compound; space group; case; functional; Ta-N bond length (most elongated bond of this type) under a tensile strain of 0% [Å]; Ta-N bond length (most elongated bond of this type) under a tensile strain of 1% [Å]; Ta-N bond length (most elongated bond of this type) under a tensile strain of 2.5% [Å]; Ta-N bond length (most elongated bond of this type) under a tensile strain of 5% [Å]; Ta-N bond length (most elongated bond of this type) under a tensile strain of 7.5% [Å]; Ta-N bond length (most elongated bond of this type) under a tensile strain of 10% [Å]
hexagonal TaN; P-6m2; WC-type phase, hydrostatically compressed to 8 GPa, then stretched along [2-1-10], other stresses kept at their preload values, stress and strain measured from the preloaded state; r²SCAN; 2.210; 2.217; 2.227; 2.246; 2.264; 2.283